Q: What does DD-PBE0 on HSE06 geometries give for the point defect Va_{Ga} in zincblende GaP (space group F-43m) (charge -2, spin 1/2, about C3v symmetry, nucleus: P with 3 Ga at 2.32 to 2.34 Å, 3.64 Å from the atom with the most spin, mean of 3 alike) (remark: the isotropic part lacks core polarization)?
A: The ³¹P isotropic hyperfine interaction a_iso is 64.0 MHz and the ³¹P anisotropic hyperfine coupling constant b (A∥ = a + 2b) is 12.1 MHz.